First-principles data

| Compound | Symmetry | Method | Electrical resistivity of a square nanowire 8 nm wide at 300 K (r2SCAN) [μΩ·cm] |
|---|---|---|---|
| Zr$_3$InN | Cmcm | r²SCAN | 24.1 |
| Ni$_3$Sb$_2$Te$_2$ | Cm | r²SCAN | 30.2 |
| CsPb$_{12}$ | I4/mmm | r²SCAN | 106.8 |
| Tb2PdSb4 | P-4m2 | r²SCAN | 41.2 |